Simulation summary

[r2SCAN+rVV10] LaNi2(111) (Fd-3m) on TiTe2(0001) (P-3m1): work of separation = 1.59 J/m², shortest distance across = 2.44 Å, contact potential = -1.63 eV